Simulation summary

Ba$_{3}$S$_{2}$Se [P$\bar{3}$m1, no. 164] by PBEsol => second-order elastic constant C$_{13}$ 32.93 GPa, second-order elastic constant C$_{33}$ 67.31 GPa, second-order elastic constant C$_{44}$ 33.94 GPa, Poisson's ratio (Voigt–Reuss–Hill average) 0.264, polycrystalline P-wave velocity 4.082 km/s, transverse sound velocity v$_{t}$ of the polycrystalline aggregate 2.311 km/s